α-cristobalite SiO2(101) with 4.9 single silanols per nm², band of the Si-O stretch of OH bonded to Si (mixed with the motion of the slab's own bonds; the lower in wavenumber of 2 such; 3 modes per cell) at the reacting site after the step O-SiMe3* + MoO2Cl2 → O-MoO2Cl* + SiMe3Cl (earlier: SiMe3(NMe2) binds at O-H and loses NMe2 as HNMe2), 1.6 nm² cell; GGA-PBEsol (remark: not checked against measurements; the product may have lower forms); IR intensity per cell with the field normal to the surface: 180 km/mol